Calculations on NiCu3O6 (Cmmm, no. 65) with r2SCAN+U yield a Ni atomic magnetic moment μ(Ni) of -1.31 Bohr magnetons.

Calculations on InHf5 (P-62m, no. 189) with r2SCAN yield a volume of 22.1 A^3/atom.

Calculations on La6SbAs3Se2 (C2/m, no. 12) with r2SCAN+rVV10 yield a bulk modulus B_0 of 70 GPa.

With HSE06, we obtain for AgRb4F5 (I4, no. 79) a computed band gap E_g of 4.75 eV.

With r2SCAN with spin–orbit coupling, we obtain for TlKSiTe2S (C2/m, no. 12) a valence-band spin-splitting energy of 0.00 meV, a valence-band spin-splitting coefficient α of 0.00 eV Å, a spin splitting of the conduction band of 0.00 meV and a conduction-band spin-splitting coefficient α of 0.00 eV Å.

With r2SCAN+rVV10, we obtain for CoOs(NH3)6(SCN)6 (P-1, no. 2) a total magnetic moment per atom of 0.00 μ_B/atom.

Calculations on Ca4GeN4 (P21/c) with r2SCAN shifted to the HSE06 gap yield a zero-frequency electronic refractive index of 2.29, a clamped-ion dielectric permittivity ε(∞) of 5.23, a n at 589 nm of 2.43, a birefringence in the long-wavelength limit of 0.079, a birefringence value (Δn) at λ = 589 nm of 0.107 and a direct absorption edge (α = 1 μm⁻¹) of 2.55 eV.

Calculations on CoFeMn2 (F-43m, no. 216) with r2SCAN with spin–orbit coupling yield a spin magnetization of 0.99 T.

With r2SCAN, we obtain for Fe2Ba2P2N (C2/m, no. 12) a shear elastic modulus of 39.0 GPa, an E-modulus of 95.9 GPa, a transverse contraction ratio of 0.23, a density ρ of 5.31 g/cm3, a hydrostatic bulk modulus of 58.4 GPa and a universal anisotropy index A^U of 0.58.

With r2SCAN+U, we obtain for Ni2CoP2O8 (P21, no. 4) an effective mass of electrons at an angle of 2° to the crystallographic a axis of 29 mₑ.

With r2SCAN, we obtain for Cu2Ag5 (I4/mmm) a Cu 3d PDOS at E_F (states/eV/Cu atom) of 0.080 and an Ag 4d PDOS at E_F (states/eV/Ag atom) of 0.042.

Calculations on AuZnCuF6 (C2/c, no. 15) with r2SCAN yield a computed band gap E_g of 1.12 eV.

With r2SCAN, we obtain for Zn3Co2Y4 (P2/m, no. 10) a stiffness coefficient c44 of 38.9 GPa, a stiffness coefficient c55 of 30.8 GPa, a stiffness coefficient c66 of 26.8 GPa, a stiffness coefficient c15 of 3.1 GPa, a stiffness coefficient c25 of 0.1 GPa and a stiffness coefficient c35 of -8.6 GPa.

Calculations on 193Ir Mössbauer spectroscopy of Ir2Hf2Mg (P4/mbm, no. 127) with r2SCAN yield an iridium isomer shift referenced to metallic iridium of 1.55 mm/s.

With r2SCAN, we obtain for Ga3Y2La3O12 (Ia-3d, no. 230) a volume of 14.1 A^3/atom.

With r2SCAN, we obtain for FeHf2Si2 (C2/m, no. 12) (remark: metallic, and in good metals electrons carry most of the heat) a B/G of 1.47, a speed of sound (longitudinal) of 5.43 km/s, a transverse acoustic velocity of 3.24 km/s, a Debye velocity of 3.59 km/s, a Debye temperature of 427 K and a minimum phonon thermal conductivity of 1.1 W/(m K).

Calculations on EuCd2Sb2 (P-3m1) with r2SCAN+rVV10 yield a bulk modulus B_0 of 46 GPa.

Calculations on ULi2I6 (P-31m, no. 162) with HSE06 yield a computed min. direct gap of 2.57 eV.

With r2SCAN+U+rVV10, we obtain for CrLiK2Br6 (P-3m1, no. 164) a m_e* of 2.60 mₑ.

Calculations on AgTeSe3 (C2/m, no. 12) with r2SCAN+rVV10 yield an occupation n_4d per Ag atom of 9.8, a normalized first moment of the occupied Ag 4d projected density of states about E_F of -4.12 eV, an occupation n_5s per Te atom of 1.9, a normalized first moment of the occupied Te 5s projected density of states about E_F of -12.00 eV, an occupation n_5p per Te atom of 3.5 and a normalized first moment of the occupied Te 5p projected density of states about E_F of -4.44 eV.

With r2SCAN+rVV10, we obtain for Li3LaTe3 (R-3) an effective mass of electrons in the (001) plane of 0.86 mₑ and an effective mass of electrons along the crystallographic c axis of 3.2 mₑ.

Calculations on Ga2Co4La2Ca (C2/m, no. 12) with r2SCAN yield a product of resistivity and electron mean free path along the least favourable axis of 48.1 ×10⁻¹⁶ Ω m² and a current spin polarization of 74 %.

With r2SCAN, we obtain for In5Rh2Ba (Immm, no. 71) a R(450 nm) of 43 %, a R(550 nm) of 59 %, a R(633 nm) of 61 % and a R(650 nm) of 61 %.

With r2SCAN+rVV10, we obtain for C8H7CuIN3 (P-1, no. 2) an electron DOS effective mass of 7.7 mₑ, a N_C (300 K) of 5.4e+20 per cm³, an energy difference between the first and second conduction bands of 0.26 eV, a valence-band hole effective mass of 8.5 mₑ, a valence band DOS mass of 6.4 mₑ and a N_v at room temperature of 4e+20 per cm³.